Task: estimate the PBEsol on HSE06 geometries result for Ir_Si in diamond cubic silicon (charge 0, spin 1/2, about C3v symmetry, nucleus: Si with 1 Ir at 2.31 Å and 3 Si at 2.35 to 2.39 Å, 2.31 Å from the atom with the most spin, mean of 3 alike).
Answer: net spin on the atom (in its Voronoi cell) 0.040 electrons

Task: estimate the PBEsol on HSE06 geometries result for a vacancy of C next to a vacancy of Si in 4H-SiC [P63mc] (4H polytype, charge -1, spin 1/2, on the quasi-cubic site of C and the quasi-cubic site of Si, about Cs symmetry, nucleus: Si with 4 C at 1.80 to 1.92 Å, 4.84 Å from the atom with the most spin, mean of 2 alike) (remark: a mean over unlike nuclei or directions).
Answer: net spin on the atom (in its Voronoi cell) 0.007 electrons

Task: estimate the DD-PBE0 on HSE06 geometries result for Al_Si in alpha-quartz silica [P3221, #154] (charge 0, spin 1/2, about C1 symmetry, nucleus: Si with 4 O at 1.60 to 1.62 Å, 3.56 Å from the atom with the most spin) (remark: HSE06, which gave the structure, may spread the hole too far).
Answer: net spin on the atom (in its Voronoi cell) 0.000 electrons

Q: What does PBEsol on HSE06 geometries give for the N_O–F_i center in monoclinic hafnium oxide [P21/c, #14] (charge -1, spin 1/2, on the O site with 3 Hf at a mean 2.08 Å, about C1 symmetry, nucleus: F with 1 N at 2.15 Å, 3 Hf at 2.20 to 2.57 Å and 3 O at 2.34 to 2.46 Å, part of the defect, 2.15 Å from the atom with the most spin) (remark: this charge is never the stable one)?
A: The net spin on the atom (in its Voronoi cell) is 0.097 electrons.

Q: What does PBEsol on HSE06 geometries give for the F_O–H_i center in monoclinic zirconia (charge +1, spin 1/2, on the O site with 3 Zr at a mean 2.09 Å, about C1 symmetry, nucleus: Zr with 7 O at 2.07 to 2.31 Å, 3.31 Å from the atom with the most spin) (remark: this charge is never the stable one)?
A: The net spin on the atom (in its Voronoi cell) is 0.066 electrons.

Task: estimate the PBEsol on HSE06 geometries result for C_i in beta-silicon nitride (charge +3, spin 1/2, about Cs symmetry, nucleus: Si with 4 N at 1.67 to 1.89 Å and 1 C at 2.18 Å, 2.18 Å from the atom with the most spin, mean of 2 alike).
Answer: net spin on the atom (in its Voronoi cell) 0.009 electrons

Task: estimate the HSE06 result for the C_Si–V_Si center in zinc-blende SiGe (an ordered alloy, charge +1, spin 1/2, about Cs symmetry, nucleus: Ge with 3 Si at 2.40 to 2.43 Å, 4.16 Å from the atom with the most spin) (remark: sensitive to the k-mesh).
Answer: net spin on the atom (in its Voronoi cell) 0.197 electrons, net s spin on the atom (in its PAW sphere) 0.022 electrons and net p spin on the atom (in its PAW sphere) 0.090 electrons

Q: What does r2SCAN on HSE06 geometries give for Al_N in wurtzite aluminum nitride [P63mc, #186] (charge +1, spin 3/2, about C3v symmetry, nucleus: N with 4 Al at 1.86 to 1.91 Å, 3.19 Å from the atom with the most spin, mean of 6 alike)?
A: The net spin on the atom (in its Voronoi cell) is 0.063 electrons.

Task: estimate the r2SCAN on HSE06 geometries result for the V_Ga–V_O center in IGZO [P2/m, #10] (Ga and Zn ordered in rows, charge 0, spin 1/2, on the O site with 2 Ga and 2 Zn at a mean 1.99 Å, about C1 symmetry, nucleus: O with 2 Ga at 1.88 to 2.17 Å and 2 Zn at 1.99 to 2.00 Å, 2.55 Å from the atom with the most spin).
Answer: net spin on the atom (in its Voronoi cell) 0.080 electrons

Q: What does DD-PBE0 on HSE06 geometries give for Al on Si's site next to a vacancy of N in Si2N2O [Cmc21] (charge -1, spin 1/2, about C1 symmetry, nucleus: Si with 1 O at 1.63 Å and 3 N at 1.70 to 1.73 Å, 2.95 Å from the atom with the most spin)?
A: The net spin on the atom (in its Voronoi cell) is 0.011 electrons.